DFT results

When LaAu2Si2 in I4/mmm (r2SCAN structure) is calculated with PBEsol + Boltzmann transport with a constant relaxation time (remark: the same calculation in r2SCAN missed its lab check on Hall coefficients for a constant mean free path), the ordinary weak-field Hall coefficient at 295 K (negative if electron-like) (field along a) is 2.84 ×10⁻¹⁰ m³/C, the ordinary weak-field Hall coefficient at 295 K (negative if electron-like) (field along c) is 0.839 ×10⁻¹⁰ m³/C and the ordinary weak-field Hall coefficient at 295 K (negative if electron-like) (averaged over directions) is 2.17 ×10⁻¹⁰ m³/C.
When AuLuGe in No. 186 (crystal structure from r2SCAN) is calculated with DFT-PBEsol, the ballistic conductance per area (across the (0001) plane) is 0.0664 ×10¹⁵ S/m², the ballistic conductance per area (across the (10-10) plane) is 0.0951 ×10¹⁵ S/m², the ballistic conductance per area (across the (11-20) plane) is 0.0984 ×10¹⁵ S/m² and the ballistic conductance per area (across the (10-11) plane) is 0.0914 ×10¹⁵ S/m².
We ran DFT-PBEsol on a Li_i center in zinc-blende InP (net charge +1 e) and found that its on-site force constant of Li (in any direction) is 2.5 eV/Å².
When the reaction HCl(g) → HCl(surface, split or whole) on anatase TiO2(101) with 1.7 HCl per nm² adsorbed on the clean surface (surface area of 1.16 nm² per cell) is calculated with r2SCAN+rVV10 (remark: not checked against measurements), the mean reaction energy (from zero up to this coverage) is -1.19 eV and the mean reaction energy (from 0.9 per nm² up to this coverage) is -1.30 eV.
When interfacial O at coincident Cu(111)/Ti(0001) (interfacial solute density of one atom per 0.66 nm², 4:3 surface cells in coincidence at 30°, titanium layer strained by -0.6% and -0.6%) is calculated with DFT-r2SCAN (remark: not checked against measurements; an idealized interface, with no sites tried inside the Ti), the segregation energy from an interstitial site in bulk Cu (negative if bound) (most stable site) is -4.62 eV.
When a shorted capacitor of tetragonal (P4mm) PbTiO3 (001) between Pt(001) electrodes (21 cation planes thick, ending in TiO2, fcc Pt strained to fit the film, abrupt single-domain model) is calculated with PBEsol on r2SCAN+rVV10 geometries (remark: not checked against measurements; a band edge may be pinned at the Fermi level), the out-of-plane electric field in the film (negative if it opposes the polarization) is -1.1 MV/cm.
When a single gas-phase pair of neutral Sr and Y atoms (different orbitals for different spins, lowest state found) is calculated with scalar-relativistic r2SCAN, the net number of unpaired spins (0.7 Å apart) is 3, the net number of unpaired spins (0.8 Å apart) is 3, the net number of unpaired spins (0.9 Å apart) is 3, the net number of unpaired spins (1 Å apart) is 3, the net number of unpaired spins (1.1 Å apart) is 1 and the net number of unpaired spins (1.2 Å apart) is 1.
We ran RPBE-D3//r2SCAN+rVV10 on atomic Cl adsorbed on fluorinated monoclinic HfO2(001), with 7.6 bridging F per nm² (θ = 0.95 nm⁻²) (remark: not checked against measurements; one of several forms of this termination; the surface is metastable, as it has a lower form) and found that its adsorption energy (negative if bound) is -0.96 eV and its adsorption energy (against half a free Cl2 molecule) is 0.34 eV.
We ran PBEsol + non-self-consistent spin-orbit coupling on rescaled r2SCAN geometries on a free-standing 1.19 nm thick (111) film of W in Im-3m (13 atomic layers, 300 K, current along [10-1]) (remark: not checked against measurements) and found that its ballistic conductance per width (Fermi level shifted by -0.2 eV) is 6.22 G₀/nm, its ballistic conductance per width (Fermi level shifted by -0.1 eV) is 5.77 G₀/nm, its ballistic conductance per width (Fermi level shifted by +0.1 eV) is 6.28 G₀/nm and its ballistic conductance per width (Fermi level shifted by +0.2 eV) is 5.08 G₀/nm.
We ran B2GP-PLYP-D3(BJ)//ωB97X-D3(BJ) on the gas-phase electron-impact dissociative ionization e + MoOCl2 → MoOCl⁺ + Cl + 2e (remark: not checked against measurements) and found that its thermochemical threshold energy at 0 K is 12.65 eV.
When cyclo[C(CHCH2)CHCHCHCHCH]_ads → cyclo[C(CHCH)CHCHCHCHCH]_ads + H_ads at the molybdenum (321) surface is calculated with optB88-vdW//rev-vdW-DF2 (remark: not checked against measurements), the reaction energy (each species adsorbed separately) is -0.19 eV.
When NiCp2 adsorbed on Ni/Si-terminated NiSi(111) precovered with 2.6 Si per nm² (1.54 nm² cell) is calculated with rev-vdW-DF2, the net Bader charge on the adsorbate is -1.01 e, the work function change on adsorption is -0.46 eV and the highest harmonic wavenumber of the adsorbate is 3158 cm-1.
We ran LAK on r2SCAN geometries on 3C-SiC (F-43m) at a substitutional Ga doping level of 7.6×10²⁰/cm³ (1.56% of Si sites) (neutral dopants in a periodic supercell, undoped r2SCAN lattice parameters, without SOC) (remark: not checked against measurements) and found that its calculated band gap of the undoped host is 2.134 eV.
When SiH2I2 adsorbate on OH/NH-terminated β-Si3N4(0001) (6.0 OH nm⁻², 6.0 NH nm⁻²) (undissociated, 0.67 molecules/nm²) is calculated with r2SCAN+rVV10 (remark: the surface is metastable, as it has a lower form), the deformation energy of the surface is 0.01 eV, the deformation energy of the adsorbate is 0.00 eV, the interaction energy of the deformed adsorbate and surface is -0.52 eV, the nonlocal dispersion term of the adsorption energy is -0.35 eV, the zero-point energy change on adsorption is 0.02 eV and the highest harmonic wavenumber of the adsorbate is 2256 cm-1.
When F atom transfer from adsorbed SiF2I2 to the Si-terminated (112) surface of tetragonal WSi2, leaving SiFI2* is calculated with RPBE//rev-vdW-DF2 (remark: a lower path, on which other bonds change too, may exist), the energy of the transition state relative to the gas-phase reactant is 1.37 eV.
We ran DFT-r2SCAN on a Ga atom (bonded to 4 O; 3.46 Å from the defect) at interstitial H (charge +1; as a hydroxyl; nearest metals Zn at 2.4 Å, In at 2.4 Å, Zn at 2.6 Å, Ga at 2.7 Å and Zn at 2.9 Å) in amorphous 2:2:1 indium-gallium-zinc oxide (remark: such values missed their lab check; a learned potential made the glass) and found that its quadrupole coupling C_Q of ⁷¹Ga is 20.2 MHz and its field-gradient asymmetry η is 0.60.
When a Co_Ga center in ZnGaInO4 in No. 10 (Ga and Zn ordered in rows, charge +1, spin 3/2, about Cs symmetry, nucleus: Co with 5 O at 1.84 to 1.96 Å, part of the defect and with the most spin) is calculated with DFT-HSE06 (remark: the ground state is unsure), the net spin on the atom (in its Voronoi cell) is 2.531 electrons, the net s spin on the atom (in its PAW sphere) is 0.004 electrons, the net p spin on the atom (in its PAW sphere) is 0.057 electrons and the net d spin on the atom (in its PAW sphere) is 2.436 electrons.
We ran B2GP-PLYP-D3(BJ)//ωB97X-D3(BJ) on the gas-phase dissociative electron attachment e⁻ + InMe2(OSiH3) → InMe(OSiH3)⁻ + CH3 (remark: not checked against measurements) and found that its thermochemical threshold energy at 0 K is 0.55 eV.
When the transformation of SiF(OSiH3)3 plus NH2OH into SiF(ONH2)(OSiH3)2 plus SiH3(OH) under aqueous conditions (in pure water, 1 M undissociated molecules, continuum solvation only) is calculated with DLPNO-CCSD(T)/CBS//B3LYP-D4 plus ωB97M-V/SMD solvation (remark: checked against only a few measurements), the Gibbs energy of reaction at 25 °C is 20.9 kJ/mol.
When an SnS-type monolayer of GeS (at +1% biaxial strain, relaxed from a polar start) is calculated with DFT-r2SCAN (remark: not checked against measurements), the valence band maximum relative to the vacuum above is -5.378 eV and the conduction band minimum relative to the vacuum above is -3.271 eV.
We ran DFT-r2SCAN on tetragonal (P42/nmc) ZrO2 with Al on 12.5% of the cation sites and compensating vacancies on 3.12% of the O sites, with the dopants filling adjacent cation planes in turn, normal to the polar phase's a axis (Zr28Al4O62 periodic cell, no epitaxial constraint, relaxed lattice) (remark: not checked against measurements; the tetragonal cell is distorted, and is tetragonal only on average) and found that its mean optical permittivity is 4.77.
When Se-site Br in free-standing 1T-PtSe2 single layer is calculated with DFT-HSE06, the highest stable charge is 1 e and the lowest stable charge is -1 e.
When clean, atomically flat fcc Rh(111) (lateral cell area of 100 Å²) is calculated with DFT-r2SCAN (remark: not checked against measurements), the fraction of reflected electrons that keep their in-plane wavevector is 1 and the fraction of electrons reflected into another band is 0.29.
When the (553) surface of TiN in Fm-3m (unreconstructed, vicinal to N-ended (111), second lowest-energy edge termination in PBEsol at midway chemical potentials, whose least coordinated atom is N with 2 neighbours, with 0.33 more N atoms per period than the crystal and its terraces would have) is calculated with DFT-PBEsol (remark: not checked against measurements), the work function is 7.20 eV. In experiments on TiN (Fm-3m), the work function is 3.9 eV (device electrode).